First-principles data

## HF with CC(F)(F)C(=O)O at 145 °C and 3000 Pa
B3LYP-D3(BJ) results
remark: the pressure is the additive's, beside 1,000 Pa of HF
saddle point energy for additive-assisted oxide etching: 0.24 eV

## HF/trifluoroacetic acid at 215 °C and 20000 Pa
B3LYP-D3(BJ) results
remark: the pressure is the additive's, beside 1,000 Pa of HF
saddle point energy for additive-assisted oxide etching: 0.26 eV